DFT-r2SCAN gives a Zn atom (bonded to 4 O; 3.72 Å from the defect) at an O vacancy (charge 0; the missing O was bonded to 1 In, 1 Ga and 1 Zn; nearest metals In at 1.7 Å, Ga at 1.7 Å, Zn at 2.4 Å, Ga at 3.0 Å and Zn at 3.7 Å) in InGaZnO4 (amorphous, low density, 4.75 g/cm³) (remark: such values missed their lab check; a learned potential made the glass) a ⁶⁷Zn quadrupolar coupling constant C_Q of 29.2 MHz and a η (EFG) of 0.39.